Simulation summary

At the DFT (r2SCAN) level, neutral antisite magnesium on the indium sublattice (Mg_In) (next to 8 In, 3 La and 1 Mg) in trigonal In9MgLa2 (P-3m1) (36-atom supercell) shows a density of states within about 0.4 eV of the Fermi level of 0.466 states/eV per atom.
According to DFT (r2SCAN), Zn substituting for Si (next to 2 Co, 3 Ni, 1 Pt and 2 Si) in CoPtNi2Si4 (P21/m) (6.25% Zn) has a density of states within about 0.4 eV of the Fermi level of 0.275 states/eV per atom.
At the DFT (r2SCAN) level, substitutional scandium on the niobium site (Sc_Nb) (site 2 of 2) in trigonal NbSiC2 (P3m1) (1 out of 8) shows a density of states within about 0.4 eV of the Fermi level of 0.297 states/eV per atom.
According to DFT (r2SCAN), orthorhombic PtLaSi3 (Fmm2) has a density of states within about 0.4 eV of the Fermi level of 0.277 states/eV per atom.
At the DFT-PBE level, Pd substituting for Au in AuIn2 (Fm-3m) (1 in 8) (remark: doubtful) shows a density of states within about 0.4 eV of the Fermi level of 0.340 states/eV per atom.
At the DFT-PBE level, neutral antisite nickel on the cobalt sublattice (Ni_Co) in cubic NiCo3Si8 (Pm-3m) (24-atom supercell) shows a density of states within about 0.4 eV of the Fermi level of 0.231 states/eV per atom.
At the DFT-PBE level, neutral carbon in an interstitial position (C_i) in rock-salt titanium(III) nitride (Fm-3m) (32-atom supercell) shows a density of states within about 0.4 eV of the Fermi level of 0.365 states/eV per atom.
At the DFT-PBEsol level, the neutral tungsten vacancy (V_W) in orthorhombic WTaSi4 (Cmmm) (36-atom supercell) shows a density of states within about 0.4 eV of the Fermi level of 0.337 states/eV per atom.
According to PW91, GaSn15Ge16 (I-43m) (remark: doubtful) has a density of states within about 0.4 eV of the Fermi level of 0.117 states/eV per atom.
At the DFT-PBE level, cubic CuFe2O4 (cupric ferrite) (Fd-3m) shows a density of states within about 0.4 eV of the Fermi level of 0.779 states/eV per atom, a spin polarisation near the Fermi level of -86.74 % and a largest spin moment on one atom of 1.274 μB.
According to DFT-PBE, hcp zinc metal(10-10) surface (P6_3/mmc) (11.4 Å thick film) has a density of states within about 0.4 eV of the Fermi level of 0.282 states/eV per atom.
At the DFT (r2SCAN) level, orthorhombic VZrHf2N4 (Cmmm) shows a density of states within about 0.4 eV of the Fermi level of 0.267 states/eV per atom, a spin polarisation near the Fermi level of 0.18 % and a largest spin moment on one atom of 1.665 μB.
According to DFT (LDA), trigonal V2Si3C5 (P3m1) has a density of states within about 0.4 eV of the Fermi level of 0.408 states/eV per atom and a largest spin moment on one atom of 0.000 μB.
At the PW91 level, monoclinic NbTa2C3 (C2/m) shows a density of states within about 0.4 eV of the Fermi level of 0.316 states/eV per atom.
At the DFT (LDA) level, substitutional calcium on the lanthanum site (Ca_La) in tetragonal Pd2LaSb2 (P4/nmm) (1 out of 6) shows a density of states within about 0.4 eV of the Fermi level of 0.401 states/eV per atom.
According to DFT-PBE, monoclinic PdPt3Si4 (Pm) has a density of states within about 0.4 eV of the Fermi level of 0.257 states/eV per atom.
At the DFT-PBEsol level, the neutral antimony vacancy (V_Sb) in tetragonal Cu4SbAs (P4mm) (24-atom supercell) shows a density of states within about 0.4 eV of the Fermi level of 0.323 states/eV per atom.
At the DFT-PBE level, triclinic Al3Ag (P-1) shows a density of states within about 0.4 eV of the Fermi level of 0.370 states/eV per atom.
At the DFT-PBE level, cubic AuAgTi6 (Fm-3m) shows a density of states within about 0.4 eV of the Fermi level of 1.571 states/eV per atom, a spin polarisation near the Fermi level of -2.27 % and a largest spin moment on one atom of 0.194 μB.
At the DFT-PBEsol level, the neutral germanium vacancy (V_Ge) in tetragonal MoWGeSi3 (P4mm) (24-atom supercell) shows a density of states within about 0.4 eV of the Fermi level of 0.366 states/eV per atom.
At the DFT (LDA) level, trigonal Ge7C (P3m1) shows a density of states within about 0.4 eV of the Fermi level of 0.140 states/eV per atom.
At the DFT-PBEsol level, a neutral tellurium interstitial (Te_i) in alpha-manganese monotelluride (P6_3/mmc) (36-atom supercell) shows a density of states within about 0.4 eV of the Fermi level of 0.305 states/eV per atom, a spin polarisation near the Fermi level of -1.60 %, a net spin moment of the cell of 0.116 μB and a largest spin moment on one atom of 4.061 μB.
According to rSCAN, L12 PdNi3 (Pm-3m) has a density of states within about 0.4 eV of the Fermi level of 1.321 states/eV per atom, a spin polarisation near the Fermi level of -78.09 % and a largest spin moment on one atom of 0.838 μB.
According to LAK, tetragonal Ag3CuHf2Sc2 (I4mm) has a density of states within about 0.4 eV of the Fermi level of 0.923 states/eV per atom.
According to DFT-PBE, Mo substituting for Ta in alpha-Ta2C (P-3m1) (1 in 18) has a density of states within about 0.4 eV of the Fermi level of 0.295 states/eV per atom.
According to DFT-PBE, substitutional cadmium on the gallium site (Cd_Ga) in hexagonal GaTi2As3 (P-6m2) (1 out of 4) has a density of states within about 0.4 eV of the Fermi level of 0.517 states/eV per atom.
At the DFT-PBE level, substitutional aluminum on the arsenic site (Al_As) in cubic V6SiAs (Pm-3) (1 out of 4) (remark: doubtful) shows a density of states within about 0.4 eV of the Fermi level of 1.050 states/eV per atom.
At the r²SCAN+D3(BJ) level, A7 P (R-3m) shows a density of states within about 0.4 eV of the Fermi level of 0.163 states/eV per atom.
At the DFT-PBEsol level, HfTa2NbC4 (Cmmm) shows a density of states within about 0.4 eV of the Fermi level of 0.309 states/eV per atom.
According to DFT-PBEsol, orthorhombic ZrHfGe2Si2 (F222) has a density of states within about 0.4 eV of the Fermi level of 0.324 states/eV per atom and an energy of mixing from ZrGeSi and HfGeSi in the F222 structure of 0.828 meV/atom.
According to DFT-PBEsol, tetragonal Sc2LiNaTe4 (P4/mmm) (remark: doubtful: the average over energy may be far from the value at the Fermi level itself, and can even change the other way) has a density of states within about 0.4 eV of the Fermi level of 0.239 states/eV per atom.
According to LAK, neutral antisite selenium on the platinum sublattice (Se_Pt) in trigonal PtZrSe3Te (P3m1) (24-atom supercell) (remark: doubtful: the average over energy may be far from the value at the Fermi level itself, and can even change the other way) has a density of states within about 0.4 eV of the Fermi level of 0.210 states/eV per atom.